Crystal, Space group, Functional, Remark, Result
Na2SbNbO6, R-3, vdW-DF-C09, -, calculated minimum direct energy gap 2.369 eV
ordered SnHf0.5Zr0.5O3, P4/mmm, PBEsol, doubtful, electron band mass 0.24 m0